Simulation summary

monoclinic wolframite ScNbO$_4$ by G0W0 from r2SCAN, before the exciton => theoretical band gap by G0W0, before the exciton 5.57 eV